First-principles data

Within rev-vdW-DF2, the reaction Cu(hfac)(vtms)* → Cu(vtms)* + hfac* on Cu(111) (hfac: hexafluoroacetylacetonate, vtms: vinyltrimethylsilane, SiC5H12) is found to have a copper-oxygen distance in the activated complex (bond being broken) of 2.42 angstrom, a magnitude of the TS imaginary frequency with the slab atoms held fixed of 20 cm^-1, a net Bader charge of the adsorbate at the transition state of -0.51 e and an E<sub>ZPE</sub>(TS) − E<sub>ZPE</sub>(IS) of -0.02 eV.